DFT results

Within PET-MAD-S 1.6 (machine-learned potential), IrLaAs2 (R-3m, #166) is found to have a volume of 21 Å³ per atom.